Calculated properties

r²SCAN run on LiAg15Al16Se8S24 (space group P1), (1-32) surface finished: specific surface energy = 0.53 J/m²
r²SCAN, for its lowest face run on MgZr3Tc2 (space group P4/mmm) finished: E_surf = 1.04 J/m², electron work function = 3.21 eV